With DD-RSH-CAM, we obtain for Cd on Si's site in 3C-SiC (space group F-43m) a dNN(Cd–C) at q = +1 of 2.18 Å, a Cd dopant offset from the lattice site at q = +1 of 0.00 Å, a dNN(Cd–C) at q = 0 of 2.12 Å, a Cd dopant offset from the lattice site at q = 0 of 0.04 Å, a dNN(Cd–C) at q = -1 of 2.14 Å and a Cd dopant offset from the lattice site at q = -1 of 0.03 Å.